Relaxed structures from a DFT study of the ligand transfer Cl* + BBr3 → Br* + BClBr2, which hands Br to a top Ni atom (originally bonded to 5 Cl) on NiCl2(10-14)

They can include metastable forms and reference structures, such as a clean host or a free molecule. Learned potentials proposed many of the starting structures, and made any amorphous part.

A slab (BBr3Cl48Ni24, net moment 48 μB), relaxed in r2SCAN+rVV10 with the first 18 atoms held:
76
Lattice="12.4831 0 0 -4.6805 11.5724 0 0 0 25" pbc="T T F"
Cl 9.55 1.821 6
Cl 6.689 3.749 6
Cl 3.828 5.678 6
Cl 0.968 7.607 6
Cl -1.893 9.536 6
Cl 7.73 11.464 6
Cl 4.924 1.132 6.312
Cl 2.064 3.06 6.312
Cl -0.797 4.989 6.312
Cl 8.825 6.918 6.312
Cl 5.965 8.847 6.312
Cl 3.104 10.775 6.312
Ni 7.295 1.563 6.384
Ni 4.435 3.492 6.384
Ni 1.574 5.42 6.384
Ni -1.287 7.349 6.384
Ni 8.336 9.278 6.384
Ni 5.475 11.207 6.384
Ni 4.862 1.039 8.719
Cl 7.22 1.452 8.7
Ni 2.004 2.971 8.72
Cl 4.361 3.382 8.7
Ni -0.856 4.902 8.72
Cl 1.501 5.312 8.7
Ni 8.767 6.831 8.72
Cl -1.358 7.242 8.702
Ni 5.904 8.757 8.72
Cl 8.263 9.17 8.7
Ni 3.042 10.683 8.719
Cl 5.401 11.097 8.7
Cl 2.513 0.642 8.757
Cl -0.347 2.573 8.753
Cl 9.277 4.501 8.755
Cl 6.416 6.429 8.754
Cl 3.555 8.356 8.758
Cl 0.69 10.28 8.754
Cl 4.821 0.977 11.106
Ni -0.39 2.511 11.144
Cl 1.959 2.91 11.109
Ni 9.234 4.439 11.145
Cl -0.901 4.835 11.109
Ni 6.376 6.365 11.144
Cl 8.722 6.764 11.109
Cl 5.864 8.693 11.109
Ni 0.646 10.214 11.138
Cl 3.001 10.622 11.106
Cl 0.107 0.173 11.169
Ni 2.47 0.58 11.152
Cl 9.732 2.096 11.172
Cl 6.877 4.022 11.172
Cl 4.021 5.951 11.169
Cl 1.166 7.879 11.204
Ni 3.512 8.293 11.153
Cl -1.716 9.821 11.202
Ni 0.04 0.074 13.483
Ni 9.668 2 13.491
Ni 6.81 3.926 13.488
Ni 3.955 5.851 13.484
Cl 0.615 10.171 13.529
Cl 2.407 0.521 13.558
Cl -0.45 2.431 13.558
Cl 9.177 4.354 13.56
Cl 6.324 6.282 13.558
Ni 1.097 7.798 13.564
Cl 3.482 8.213 13.559
Ni -1.764 9.728 13.562
Cl -1.187 7.501 13.73
Cl 7.415 1.739 13.895
Cl 4.56 3.663 13.887
Cl 1.708 5.58 13.871
Cl 8.435 9.462 13.873
Cl 5.587 11.389 13.886
Br 1.195 8.075 16.444
Br -1.534 9.926 16.45
B 0.371 9.797 16.635
Br 1.4 11.312 17.052

A slab (BBr3Cl48Ni24, net moment 48 μB), relaxed in r2SCAN+rVV10 with the first 18 atoms held:
76
Lattice="12.4831 0 0 -4.6805 11.5724 0 0 0 25" pbc="T T F"
Cl 9.55 1.821 6
Cl 6.689 3.749 6
Cl 3.828 5.678 6
Cl 0.968 7.607 6
Cl -1.893 9.536 6
Cl 7.73 11.464 6
Cl 4.924 1.132 6.312
Cl 2.064 3.06 6.312
Cl -0.797 4.989 6.312
Cl 8.825 6.918 6.312
Cl 5.965 8.847 6.312
Cl 3.104 10.775 6.312
Ni 7.295 1.563 6.384
Ni 4.435 3.492 6.384
Ni 1.574 5.42 6.384
Ni -1.287 7.349 6.384
Ni 8.336 9.278 6.384
Ni 5.475 11.207 6.384
Ni 4.865 1.042 8.719
Cl 7.223 1.455 8.701
Ni 2.005 2.976 8.718
Cl 4.362 3.383 8.702
Cl 9.28 4.503 8.748
Ni -0.853 4.904 8.718
Cl 1.505 5.317 8.703
Ni 8.765 6.829 8.718
Cl -1.357 7.242 8.701
Ni 5.901 8.755 8.723
Cl 8.26 9.168 8.701
Ni 3.043 10.683 8.722
Cl 5.401 11.095 8.702
Cl 2.513 0.647 8.753
Cl -0.344 2.576 8.75
Cl 6.412 6.429 8.759
Cl 3.552 8.353 8.763
Cl 0.695 10.286 8.755
Ni 2.468 0.582 11.139
Cl 4.819 0.976 11.109
Ni -0.389 2.509 11.14
Cl 1.956 2.908 11.11
Cl 6.888 4.021 11.15
Ni 9.237 4.436 11.138
Cl -0.9 4.834 11.108
Ni 6.372 6.361 11.15
Cl 8.724 6.761 11.108
Cl 5.861 8.689 11.114
Cl -1.713 9.817 11.149
Ni 0.648 10.221 11.149
Cl 2.997 10.623 11.111
Cl 0.106 0.17 11.162
Cl 9.739 2.094 11.161
Cl 4.023 5.948 11.209
Cl 1.148 7.892 11.207
Ni 3.506 8.286 11.156
Ni 0.034 0.058 13.476
Ni 9.665 1.984 13.478
Ni 6.808 3.898 13.459
Cl 3.464 8.226 13.541
Ni -1.8 9.701 13.458
Cl 2.4 0.49 13.551
Cl -0.45 2.42 13.56
Cl 9.178 4.337 13.555
Ni 3.972 5.861 13.571
Cl 6.346 6.263 13.566
Ni 1.083 7.811 13.571
Cl 0.566 10.158 13.568
Cl 4.556 3.62 13.781
Cl 1.663 5.555 13.751
Cl -1.213 7.509 13.782
Cl 7.413 1.715 13.857
Cl 8.433 9.442 13.861
Cl 5.585 11.372 13.873
Br 3.986 6.043 16.362
Br 1.247 7.891 16.366
B 2.068 6.155 16.544
Br 1.092 4.707 17.243

A slab (BBr3Cl48Ni24, net moment 48 μB), relaxed in r2SCAN+rVV10 with the first 18 atoms held:
76
Lattice="12.4831 0 0 -4.6805 11.5724 0 0 0 25" pbc="T T F"
Cl 9.55 1.821 6
Cl 6.689 3.749 6
Cl 3.828 5.678 6
Cl 0.968 7.607 6
Cl -1.893 9.536 6
Cl 7.73 11.464 6
Cl 4.924 1.132 6.312
Cl 2.064 3.06 6.312
Cl -0.797 4.989 6.312
Cl 8.825 6.918 6.312
Cl 5.965 8.847 6.312
Cl 3.104 10.775 6.312
Ni 7.295 1.563 6.384
Ni 4.435 3.492 6.384
Ni 1.574 5.42 6.384
Ni -1.287 7.349 6.384
Ni 8.336 9.278 6.384
Ni 5.475 11.207 6.384
Ni 4.866 1.046 8.72
Cl 7.225 1.458 8.703
Ni 2.003 2.972 8.72
Cl 4.363 3.385 8.702
Ni -0.859 4.897 8.719
Cl 1.5 5.311 8.701
Ni 8.764 6.827 8.719
Cl -1.362 7.238 8.701
Ni 5.907 8.759 8.719
Cl 8.264 9.171 8.701
Ni 3.047 10.69 8.72
Cl 5.403 11.102 8.702
Cl 2.515 0.644 8.755
Cl -0.347 2.57 8.758
Cl 9.273 4.495 8.756
Cl 6.416 6.428 8.757
Cl 3.556 8.36 8.754
Cl 0.696 10.289 8.757
Ni 2.475 0.58 11.144
Cl 4.82 0.979 11.11
Cl 1.962 2.908 11.11
Ni 9.227 4.428 11.139
Cl -0.902 4.836 11.108
Cl 8.722 6.766 11.107
Ni 3.512 8.298 11.143
Cl 5.862 8.696 11.108
Ni 0.654 10.225 11.146
Cl 3.002 10.621 11.11
Cl 0.122 0.164 11.169
Cl 9.751 2.092 11.206
Ni -0.388 2.507 11.152
Cl 6.868 4.035 11.203
Cl 4.01 5.961 11.169
Ni 6.372 6.366 11.151
Cl 1.152 7.883 11.173
Cl -1.705 9.808 11.173
Ni 0.054 0.064 13.484
Cl 9.197 4.384 13.529
Ni 3.943 5.861 13.484
Ni 1.085 7.785 13.488
Ni -1.77 9.71 13.489
Cl 2.424 0.494 13.558
Ni 9.678 2.011 13.568
Cl -0.419 2.425 13.559
Ni 6.816 3.938 13.56
Cl 6.308 6.306 13.559
Cl 3.454 8.217 13.558
Cl 0.597 10.14 13.56
Cl 7.393 1.71 13.728
Cl 4.531 3.677 13.874
Cl 1.689 5.6 13.885
Cl -1.168 7.523 13.899
Cl 8.463 9.449 13.885
Cl 5.611 11.364 13.87
Br 9.774 2.279 16.435
Br 7.053 4.141 16.449
B 8.956 4.004 16.631
Br 9.994 5.512 17.052

A slab (BrCl47Ni24, net moment 48 μB), relaxed in r2SCAN+rVV10 with the first 18 atoms held:
72
Lattice="12.4831 0 0 -4.6805 11.5724 0 0 0 25" pbc="T T F"
Cl 9.55 1.821 6
Cl 6.689 3.749 6
Cl 3.828 5.678 6
Cl 0.968 7.607 6
Cl -1.893 9.536 6
Cl 7.73 11.464 6
Cl 4.924 1.132 6.312
Cl 2.064 3.06 6.312
Cl -0.797 4.989 6.312
Cl 8.825 6.918 6.312
Cl 5.965 8.847 6.312
Cl 3.104 10.775 6.312
Ni 7.295 1.563 6.384
Ni 4.435 3.492 6.384
Ni 1.574 5.42 6.384
Ni -1.287 7.349 6.384
Ni 8.336 9.278 6.384
Ni 5.475 11.207 6.384
Ni 4.866 1.045 8.718
Cl 7.224 1.458 8.701
Ni 2.004 2.973 8.719
Cl 4.362 3.385 8.7
Ni -0.859 4.9 8.722
Cl 1.501 5.314 8.702
Ni 8.765 6.828 8.721
Cl -1.36 7.24 8.702
Ni 5.906 8.76 8.72
Cl 8.263 9.17 8.702
Ni 3.046 10.689 8.717
Cl 5.405 11.1 8.702
Cl 2.515 0.645 8.752
Cl -0.346 2.573 8.757
Cl 9.274 4.498 8.762
Cl 6.415 6.43 8.759
Cl 3.557 8.361 8.753
Cl 0.695 10.29 8.751
Ni 2.474 0.579 11.142
Cl 4.821 0.978 11.107
Ni -0.387 2.506 11.148
Cl 1.964 2.908 11.107
Cl -0.904 4.833 11.112
Ni 6.371 6.369 11.149
Cl 8.72 6.761 11.113
Ni 3.51 8.298 11.143
Cl 5.861 8.697 11.11
Ni 0.65 10.221 11.14
Cl 2.999 10.623 11.106
Cl 0.12 0.168 11.166
Cl 9.737 2.089 11.183
Cl 6.866 4.027 11.184
Ni 9.228 4.43 11.158
Cl 4.011 5.96 11.169
Cl 1.153 7.881 11.16
Cl -1.706 9.81 11.159
Ni 0.067 0.062 13.485
Ni 9.7 1.98 13.504
Ni 6.779 3.948 13.507
Ni 3.931 5.87 13.487
Ni 1.074 7.777 13.479
Ni -1.775 9.7 13.477
Cl 0.588 10.129 13.549
Cl 2.428 0.492 13.551
Cl -0.424 2.427 13.557
Cl 9.165 4.339 13.56
Cl 6.31 6.301 13.558
Cl 3.444 8.222 13.553
Cl 4.523 3.691 13.876
Cl 1.678 5.597 13.867
Cl -1.178 7.511 13.859
Cl 8.461 9.445 13.867
Cl 5.63 11.364 13.879
Br 7.344 1.638 13.999

A slab (BBr3Cl48Ni24, net moment 48 μB), relaxed in r2SCAN+rVV10 with the first 18 atoms held:
76
Lattice="12.4831 0 0 -4.6805 11.5724 0 0 0 25" pbc="T T F"
Cl 9.55 1.821 6
Cl 6.689 3.749 6
Cl 3.828 5.678 6
Cl 0.968 7.607 6
Cl -1.893 9.536 6
Cl 7.73 11.464 6
Cl 4.924 1.132 6.312
Cl 2.064 3.06 6.312
Cl -0.797 4.989 6.312
Cl 8.825 6.918 6.312
Cl 5.965 8.847 6.312
Cl 3.104 10.775 6.312
Ni 7.295 1.563 6.384
Ni 4.435 3.492 6.384
Ni 1.574 5.42 6.384
Ni -1.287 7.349 6.384
Ni 8.336 9.278 6.384
Ni 5.475 11.207 6.384
Ni 4.862 1.044 8.717
Cl 7.225 1.458 8.7
Ni 1.995 2.964 8.728
Cl 4.355 3.381 8.699
Ni -0.86 4.89 8.727
Cl 1.496 5.304 8.701
Cl 6.415 6.44 8.746
Ni 8.767 6.829 8.717
Cl -1.359 7.235 8.699
Cl 3.559 8.363 8.743
Ni 5.909 8.767 8.713
Cl 8.265 9.174 8.7
Cl 0.704 10.289 8.745
Ni 3.051 10.693 8.713
Cl 5.408 11.105 8.702
Cl 2.509 0.641 8.763
Cl -0.354 2.56 8.778
Cl 9.275 4.496 8.763
Cl 4.832 0.978 11.103
Cl 1.96 2.901 11.12
Cl 6.866 4.049 11.143
Cl -0.907 4.833 11.119
Cl 4.009 5.956 11.146
Ni 6.368 6.376 11.135
Cl 8.718 6.776 11.103
Cl 1.158 7.878 11.146
Ni 3.507 8.287 11.128
Cl 5.855 8.702 11.107
Cl -1.681 9.811 11.143
Ni 0.662 10.222 11.134
Cl 3.012 10.619 11.106
Ni 2.482 0.577 11.16
Cl 9.72 2.106 11.248
Ni -0.398 2.493 11.181
Ni 9.227 4.447 11.158
Cl 0.127 0.158 11.259
Ni 6.762 3.949 13.453
Ni 3.923 5.841 13.465
Cl 6.286 6.297 13.546
Ni 1.083 7.755 13.463
Cl 3.443 8.191 13.545
Ni -1.735 9.679 13.453
Cl 0.622 10.116 13.546
Cl 2.504 0.484 13.571
Ni 9.627 2.113 13.629
Cl -0.452 2.421 13.553
Cl 9.133 4.425 13.572
Ni 0.174 0.077 13.656
Cl 7.333 1.758 13.736
Cl 8.505 9.387 13.74
Cl 4.519 3.663 13.845
Cl 1.675 5.569 13.843
Cl -1.158 7.491 13.844
Br 5.456 11.182 13.936
B 10.421 0.187 15.987
Cl 9.784 1.923 16.064
Br -0.04 0.173 16.212
Br 4.819 10.524 17.161

A slab (BBr3Cl48Ni24, net moment 48 μB), relaxed in r2SCAN+rVV10 with the first 18 atoms held:
76
Lattice="12.4831 0 0 -4.6805 11.5724 0 0 0 25" pbc="T T F"
Cl 9.55 1.821 6
Cl 6.689 3.749 6
Cl 3.828 5.678 6
Cl 0.968 7.607 6
Cl -1.893 9.536 6
Cl 7.73 11.464 6
Cl 4.924 1.132 6.312
Cl 2.064 3.06 6.312
Cl -0.797 4.989 6.312
Cl 8.825 6.918 6.312
Cl 5.965 8.847 6.312
Cl 3.104 10.775 6.312
Ni 7.295 1.563 6.384
Ni 4.435 3.492 6.384
Ni 1.574 5.42 6.384
Ni -1.287 7.349 6.384
Ni 8.336 9.278 6.384
Ni 5.475 11.207 6.384
Cl 2.516 0.643 8.749
Ni 4.865 1.044 8.718
Cl 7.223 1.456 8.702
Ni 2.001 2.97 8.719
Cl 4.362 3.383 8.701
Ni -0.862 4.896 8.723
Cl 1.498 5.31 8.701
Ni 8.763 6.823 8.722
Cl -1.362 7.237 8.702
Cl 3.554 8.359 8.749
Ni 5.905 8.755 8.719
Cl 8.262 9.167 8.701
Ni 3.045 10.688 8.718
Cl 5.403 11.097 8.701
Cl -0.35 2.57 8.756
Cl 9.272 4.494 8.761
Cl 6.415 6.426 8.753
Cl 0.694 10.287 8.751
Ni 2.474 0.577 11.138
Cl 4.819 0.975 11.108
Ni -0.391 2.503 11.148
Cl 1.96 2.903 11.107
Cl -0.9 4.83 11.113
Ni 6.369 6.361 11.148
Cl 8.716 6.764 11.111
Ni 3.509 8.296 11.138
Cl 5.859 8.69 11.108
Ni 0.65 10.221 11.139
Cl 2.998 10.62 11.108
Cl 0.122 0.164 11.151
Cl 9.745 2.09 11.207
Cl 6.867 4.031 11.205
Ni 9.227 4.428 11.155
Cl 4.007 5.96 11.151
Cl 1.149 7.881 11.161
Cl -1.707 9.807 11.162
Ni 0.045 0.042 13.462
Cl 9.184 4.366 13.539
Ni 3.924 5.842 13.46
Ni 1.075 7.771 13.476
Ni -1.78 9.696 13.475
Cl 2.413 0.48 13.554
Ni 9.688 2.005 13.569
Cl -0.419 2.405 13.566
Ni 6.807 3.949 13.567
Cl 6.29 6.299 13.567
Cl 3.441 8.202 13.553
Cl 0.591 10.132 13.556
Cl 7.384 1.695 13.75
Cl 4.513 3.651 13.789
Cl 5.596 11.339 13.789
Cl 1.672 5.583 13.86
Cl -1.176 7.512 13.872
Cl 8.45 9.432 13.861
Br 9.722 2.207 16.378
Br 6.984 4.059 16.38
B 7.81 2.331 16.588
Br 6.832 0.885 17.289

A slab (BBr3Cl48Ni24, net moment 48 μB), relaxed in r2SCAN+rVV10 with the first 18 atoms held:
76
Lattice="12.4831 0 0 -4.6805 11.5724 0 0 0 25" pbc="T T F"
Cl 9.55 1.821 6
Cl 6.689 3.749 6
Cl 3.828 5.678 6
Cl 0.968 7.607 6
Cl -1.893 9.536 6
Cl 7.73 11.464 6
Cl 4.924 1.132 6.312
Cl 2.064 3.06 6.312
Cl -0.797 4.989 6.312
Cl 8.825 6.918 6.312
Cl 5.965 8.847 6.312
Cl 3.104 10.775 6.312
Ni 7.295 1.563 6.384
Ni 4.435 3.492 6.384
Ni 1.574 5.42 6.384
Ni -1.287 7.349 6.384
Ni 8.336 9.278 6.384
Ni 5.475 11.207 6.384
Ni 4.863 1.044 8.718
Cl 7.223 1.457 8.702
Ni 2 2.969 8.722
Cl 4.36 3.383 8.701
Ni -0.858 4.896 8.722
Cl 1.5 5.309 8.702
Cl 6.415 6.433 8.75
Ni 8.766 6.829 8.718
Cl -1.36 7.239 8.701
Ni 5.907 8.762 8.718
Cl 8.264 9.171 8.702
Ni 3.048 10.69 8.718
Cl 5.405 11.103 8.703
Cl 2.512 0.643 8.757
Cl -0.349 2.567 8.763
Cl 9.275 4.499 8.757
Cl 3.557 8.361 8.752
Cl 0.698 10.288 8.75
Ni 2.47 0.575 11.149
Cl 4.82 0.975 11.108
Cl 1.961 2.903 11.112
Ni 9.23 4.434 11.149
Cl -0.905 4.836 11.112
Ni 6.369 6.368 11.138
Cl 8.718 6.764 11.108
Ni 3.512 8.294 11.141
Cl 5.86 8.693 11.108
Ni 0.655 10.221 11.139
Cl 3 10.62 11.108
Cl 0.123 0.162 11.207
Cl 9.728 2.104 11.206
Ni -0.396 2.499 11.156
Cl 6.867 4.034 11.15
Cl 4.01 5.954 11.161
Cl 1.156 7.878 11.161
Cl -1.697 9.808 11.15
Cl -0.436 2.439 13.539
Ni 6.783 3.915 13.46
Ni 3.935 5.846 13.477
Ni 1.084 7.769 13.476
Ni -1.774 9.686 13.461
Ni 0.069 0.074 13.568
Cl 2.444 0.476 13.567
Ni 9.666 2.022 13.569
Cl 9.149 4.373 13.565
Cl 6.301 6.276 13.553
Cl 3.453 8.207 13.558
Cl 0.596 10.124 13.553
Cl 5.565 11.34 13.749
Cl 7.37 1.724 13.786
Cl 8.458 9.406 13.786
Cl 4.531 3.658 13.859
Cl 1.685 5.585 13.875
Cl -1.169 7.503 13.859
Br 0.091 0.268 16.374
Br 9.837 2.12 16.37
B 10.66 0.388 16.569
Br 5 10.515 17.269

A slab (BrCl47Ni24, net moment 48 μB), relaxed in r2SCAN+rVV10 with the first 18 atoms held:
72
Lattice="12.4831 0 0 -4.6805 11.5724 0 0 0 25" pbc="T T F"
Cl 9.55 1.821 6
Cl 6.689 3.749 6
Cl 3.828 5.678 6
Cl 0.968 7.607 6
Cl -1.893 9.536 6
Cl 7.73 11.464 6
Cl 4.924 1.132 6.312
Cl 2.064 3.06 6.312
Cl -0.797 4.989 6.312
Cl 8.825 6.918 6.312
Cl 5.965 8.847 6.312
Cl 3.104 10.775 6.312
Ni 7.295 1.563 6.384
Ni 4.435 3.492 6.384
Ni 1.574 5.42 6.384
Ni -1.287 7.349 6.384
Ni 8.336 9.278 6.384
Ni 5.475 11.207 6.384
Ni 4.865 1.044 8.721
Cl 7.221 1.457 8.701
Ni 2.002 2.971 8.723
Cl 4.361 3.383 8.701
Ni -0.857 4.897 8.724
Cl 1.5 5.311 8.702
Ni 8.768 6.83 8.722
Cl -1.359 7.238 8.703
Ni 5.907 8.76 8.717
Cl 8.266 9.171 8.701
Ni 3.046 10.688 8.72
Cl 5.402 11.102 8.701
Cl 2.517 0.643 8.76
Cl -0.349 2.57 8.764
Cl 9.276 4.5 8.76
Cl 6.421 6.431 8.752
Cl 3.557 8.36 8.753
Cl 0.698 10.288 8.753
Ni 2.474 0.578 11.15
Cl 4.826 0.976 11.111
Cl 1.957 2.904 11.115
Cl -0.903 4.83 11.118
Ni 6.372 6.369 11.144
Cl 8.721 6.768 11.113
Ni 3.512 8.292 11.141
Cl 5.863 8.694 11.106
Ni 0.655 10.221 11.143
Cl 3.002 10.622 11.111
Cl 0.114 0.16 11.186
Cl 9.726 2.096 11.187
Ni -0.394 2.5 11.158
Cl 6.874 4.031 11.17
Ni 9.231 4.439 11.152
Cl 4.016 5.953 11.161
Cl 1.154 7.882 11.161
Cl -1.7 9.81 11.168
Ni 0.074 0.047 13.505
Ni 9.64 2.016 13.507
Ni 6.794 3.944 13.49
Ni 3.934 5.846 13.476
Ni 1.085 7.767 13.478
Ni -1.753 9.703 13.488
Cl 2.436 0.494 13.556
Cl -0.458 2.407 13.563
Cl 9.169 4.373 13.562
Cl 6.307 6.292 13.556
Cl 3.448 8.198 13.55
Cl 0.606 10.133 13.554
Cl 7.382 1.765 13.879
Cl 4.542 3.667 13.868
Cl 1.682 5.578 13.857
Cl -1.163 7.513 13.867
Cl 8.492 9.43 13.878
Br 5.522 11.277 14.003
